Calculated properties

compound & space group & case & functional & result \\
\hline
Ba2PtH4 & I4/mmm & - & r²SCAN & crystallographic density D$_x$ 6.438 g/cm^3; ⟨d$_{NN}$⟩ 2.201 angstrom; lattice parameter a 4.099 angstrom; unit-cell edge length c 14.55 angstrom; mean bond length between the Ba site and its 8 nearest neighbours 2.765 angstrom \\
Mo$_3$Al$_5$ intermetallic & Cmmm, No. 65 & - & r²SCAN & electron-phonon coupling constant λ 0.566; average distance an electron travels between collisions at 300 K 3.339 nm \\
BaHN & I4mm, No. 107 & - & DD-RSH-CAM & calculated smallest valence-to-conduction band gap at the same k-point 3.531 eV \\
monoclinic Ba$_2$BiSbO$_6$ & - & uniaxial [100] strain of +3%, laterally clamped & r²SCAN+D3(BJ)-ATM+SOC & energy difference ΔE with respect to the unstrained lattice 9.185 meV per atom; uniaxial stress σ (positive in tension) 6.040 GPa \\